crystal & symmetry & functional & remark & ΔE_f [eV atom⁻¹] \\
\hline
Ge2 Ir1 Mo2 Ni1 & P4̄m2 & r2SCAN+rVV10 & - & -0.05 \\
Sn1 Zr3 & Pm3̄m & r2SCAN+SOC & doubtful: it includes the strain energy of another functional's geometry & -0.41 \\
As1 Cs1 Zn1 & C2/m & PET-OMat-S (machine-learned potential) & - & -0.41 \\
O1 Ti3 Zn2 & P4₁32 & vdW-DF2 & doubtful: it includes the strain energy of another functional's geometry & -1.02 \\
Li6Zn5Sn & Immm & r²SCAN & - & -0.17 \\
Al4 C4 Nb7 Ti1 & P3m1 & LDA & - & -0.62 \\
Ba1 Cu1 Mn1 Se3 & Cmcm & optB88-vdW & doubtful: it includes the strain energy of another functional's geometry & -0.98 \\
B1 Ga3 N2 P2 & P3m1 & r²SCAN & - & -0.33 \\